DFT results

GaCCl [P-3m1, trigonal] was studied in optB88-vdW, where its average DOS within approximately ±0.2 eV of the Fermi level equals 0.121 states/eV per atom. Within PBE+D3(BJ), the (100) surface of Si3C2Ge [I-4m2, tetragonal] (4.9 Å thick) (remark: doubtful) is found to have an average DOS within approximately ±0.2 eV of the Fermi level of 0.347 states/eV per atom.